First-principles data

Calculations on Sb(C6H5O7)(OH)3⁻ (aq) (octahedral, singlet, ligand bound by 1 alcohol O and 2 carboxyl O, protonated at carboxyl O; ligand, in any protonation state: citrate) with ωB97M-V/SMD//B3LYP-D4 with no outer waters yield an E_HOMO of -10.246 eV, an E_LUMO (possibly a diffuse state) of 0.222 eV, a gas-to-solution transfer energy (continuum solvent model) of -268.8 kJ/mol and a μ about the COM of 11.62 D. With ωB97M-V/SMD//B3LYP-D4 with no outer waters, we obtain for the aqueous species Au(C2H6NO)(H2O)2²⁺ (square planar, singlet, ligand bound by 1 alcohol O and 1 amine N; ligand, in any protonation state: ethanolamine) an E_HOMO of -10.742 eV, an E_LUMO (possibly a diffuse state) of -1.748 eV, a gas-to-solution transfer energy (continuum solvent model) of -950.6 kJ/mol and a μ about the COM of 8.64 D. With ωB97M-V/SMD//B3LYP-D4 with no outer waters, we obtain for [Ru(NO3)2(H2O)4] in aqueous solution (octahedral, singlet, ligand bound by 2 O; ligand, in any protonation state: nitrate) an E_HOMO of -8.028 eV, an E_LUMO (possibly a diffuse state) of 0.580 eV, a gas-to-solution transfer energy (continuum solvent model) of -159.9 kJ/mol and a dipole moment of 16.80 D. Calculations on the aqueous species Bi(C2H7NO)(OH)(H2O)3²⁺ (pentagonal pyramidal, singlet, ligand bound by 1 alcohol OH and 1 amine N, protonated at coordinated alcohol O; ligand, in any protonation state: ethanolamine) with ωB97M-V/SMD//B3LYP-D4 with no outer waters yield an E_HOMO of -10.523 eV, an E_LUMO (possibly a diffuse state) of 0.532 eV, a gas-to-solution transfer energy (continuum solvent model) of -886.1 kJ/mol and a μ about the COM of 5.56 D. Calculations on [La(C6H6O7)(H2O)7]+ (solvent: water) (capped square antiprismatic, singlet, ligand bound by 2 carboxyl O, protonated at alcohol O and carboxyl O; ligand, in any protonation state: citrate) with ωB97M-V/SMD//B3LYP-D4 with no outer waters yield an E_HOMO of -9.863 eV, an E_LUMO (possibly a diffuse state) of 0.329 eV, a gas-to-solution transfer energy (continuum solvent model) of -598.0 kJ/mol and a μ about the COM of 31.64 D. Calculations on the aqueous species Sc(C6H5O2)(H2O)6²⁺ (pentagonal bipyramidal, singlet, ligand bound by 1 phenolic O, protonated at phenolic O; ligand, in any protonation state: catecholate) with ωB97M-V/SMD//B3LYP-D4 with no outer waters yield an E_HOMO of -8.245 eV, an E_LUMO (possibly a diffuse state) of 0.351 eV, a gas-to-solution transfer energy (continuum solvent model) of -883.4 kJ/mol and a μ about the COM of 21.88 D. With ωB97M-V/SMD//B3LYP-D4 with no outer waters, we obtain for the aqueous species Rh(C3H4N2)(OH)(H2O)4²⁺ (octahedral, singlet, ligand bound by 1 ring N, protonated at ring N; ligand, in any protonation state: imidazole) an E_HOMO of -9.565 eV, an E_LUMO (possibly a diffuse state) of 0.069 eV, a gas-to-solution transfer energy (continuum solvent model) of -868.9 kJ/mol and a μ about the COM of 2.93 D. Calculations on [FeBr(H2O)5]+ (solvent: water) (octahedral environment, total spin 2) with ωB97M-V/SMD//B3LYP-D4 with no outer waters yield an E_HOMO of -8.798 eV, an E_LUMO (possibly a diffuse state) of 0.405 eV, a gas-to-solution transfer energy (continuum solvent model) of -352.6 kJ/mol and a μ about the COM of 10.98 D. With ωB97M-V/SMD//B3LYP-D4 with no outer waters, we obtain for aqueous [Pt(C2H6NO)(H2O)2]⁺ (square planar, singlet, ligand bound by 1 alcohol O and 1 amine N; ligand, in any protonation state: ethanolamine) an E_HOMO of -8.898 eV, an E_LUMO (possibly a diffuse state) of 0.568 eV, a gas-to-solution transfer energy (continuum solvent model) of -315.0 kJ/mol and a μ about the COM of 8.88 D. With ωB97M-V/SMD//B3LYP-D4 with no outer waters, we obtain for aqueous [V(H2PO4)(H2O)5]²⁺ (octahedral, triplet, ligand bound by 1 phosphoryl O, protonated at phosphoryl O ×2; ligand, in any protonation state: phosphate) an E_HOMO of -10.688 eV, an E_LUMO (possibly a diffuse state) of -1.062 eV, a gas-to-solution transfer energy (continuum solvent model) of -964.2 kJ/mol and a μ about the COM of 18.76 D. Calculations on the aqueous [Ru(C2O4)2(OH)(H2O)]²⁻ ion (octahedral, doublet, ligand bound by 4 carboxyl O; ligand, in any protonation state: oxalate) with ωB97M-V/SMD//B3LYP-D4 with no outer waters yield an E_HOMO of -8.403 eV, an E_LUMO (possibly a diffuse state) of -0.028 eV, a gas-to-solution transfer energy (continuum solvent model) of -784.4 kJ/mol and a μ about the COM of 13.12 D. Calculations on aqueous [TiO(C2H4NO2)2(OH)]⁻ (distorted octahedral, singlet, ligand bound by 2 amine N and 2 carboxyl O; ligand, in any protonation state: glycinate) with ωB97M-V/SMD//B3LYP-D4 with no outer waters yield an E_HOMO of -9.852 eV, an E_LUMO (possibly a diffuse state) of 0.782 eV, a gas-to-solution transfer energy (continuum solvent model) of -350.5 kJ/mol and a μ about the COM of 16.97 D. With ωB97M-V/SMD//B3LYP-D4 with no outer waters, we obtain for aqueous [Hf(C6H10NO4)(OH)(H2O)2] (distorted capped trigonal prismatic, singlet, ligand bound by 2 alcohol O, 1 amine N and 1 carboxyl O; ligand, in any protonation state: bicinate) an E_HOMO of -9.636 eV, an E_LUMO (possibly a diffuse state) of 0.678 eV, a gas-to-solution transfer energy (continuum solvent model) of -165.7 kJ/mol and a dipole moment of 10.82 D. Calculations on aqueous [Ag(C3H2O4)2]³⁻ (linear, singlet, ligand bound by 2 carboxyl O; ligand, in any protonation state: malonate) with ωB97M-V/SMD//B3LYP-D4 with no outer waters yield an E_HOMO of -9.152 eV, an E_LUMO (possibly a diffuse state) of 0.850 eV, a gas-to-solution transfer energy (continuum solvent model) of -1438.7 kJ/mol and a μ about the COM of 1.18 D. With ωB97M-V/SMD//B3LYP-D4 with no outer waters, we obtain for [In(C4H4O6)(OH)(H2O)4] in aqueous solution (octahedral, singlet, ligand bound by 1 carboxyl O, protonated at alcohol O ×2; ligand, in any protonation state: L-tartrate) an E_HOMO of -9.814 eV, an E_LUMO (possibly a diffuse state) of 0.229 eV, a gas-to-solution transfer energy (continuum solvent model) of -221.9 kJ/mol and a dipole moment of 13.35 D. Calculations on As(C6H4O2)2(OH)2⁻ (aq) (octahedral, singlet, ligand bound by 4 phenolic O; ligand, in any protonation state: catecholate) with ωB97M-V/SMD//B3LYP-D4 with no outer waters yield an E_HOMO of -7.984 eV, an E_LUMO (possibly a diffuse state) of 0.772 eV, a gas-to-solution transfer energy (continuum solvent model) of -230.6 kJ/mol and a μ about the COM of 5.32 D.